At the r2SCAN+rVV10 level, monoclinic US2Cl2 (space group C2/m, #12) shows an unsigned on-site spin magnetic moment (U, w/ SOC) of 1.80 μ_B.

According to r2SCAN+rVV10, orthorhombic BiI2F (space group Immm, #71) has a conduction-band effective mass along a of 0.21 m0, an electron effective mass along c of 0.95 m0 and an electron mass parallel to the b-axis of 1.4 m0.

At the r2SCAN+rVV10 level, tetragonal SrSnGeBr6 (space group P42nm, #102) shows a 5s orbital population per Sn atom (occupied states) of 1.9, a mean energy of the filled tin 5s states measured from the valence band edge of -5.29 eV, a 5p orbital population per Sn atom (occupied states) of 1.4, a 4s orbital population per Ge atom (occupied states) of 2.0, a mean energy of the filled germanium 4s states measured from the valence band edge of -6.68 eV and a 4p orbital population per Ge atom (occupied states) of 1.6.

According to r2SCAN, cubic SrRh4As12 (space group Im-3, #204) has an Im ε_inter at ħω = 3 eV of 25 and an Im ε_inter at ħω = 5 eV of 12.

According to r2SCAN+rVV10, tetragonal C29H32N4O4 (space group I-4, #82) has a heat of formation of -0.14 eV per atom.

At the HSE06 level, monoclinic CaPb2SnBr8 (space group P2/m, #10) shows a computed Eg^dir of 3.47 eV, a computed band gap in the presence of spin-orbit coupling of 2.58 eV and a computed direct band gap with SOC of 2.93 eV.

At the r2SCAN level, monoclinic LaPdScSe3 (space group P21/m, #11) shows an elastic stiffness C11 of 96.7 GPa, an elastic stiffness C12 of 42.4 GPa, an elastic stiffness C13 of 63.0 GPa, an elastic stiffness C22 of 141 GPa, an elastic stiffness C23 of 57.1 GPa and an elastic stiffness C33 of 80.5 GPa.

According to r2SCAN+U shifted to the HSE06 gap, rhombohedral Ti4Ge(PO4)6 (space group R3, #146) has a n∞ of 1.84, a high-frequency dielectric constant ε∞ of 3.39, a real part of the complex refractive index at 589 nm of 1.90, a static electronic birefringence of 0.009, a birefringence value (Δn) at λ = 589 nm of 0.010 and a reciprocal dispersive power of 22.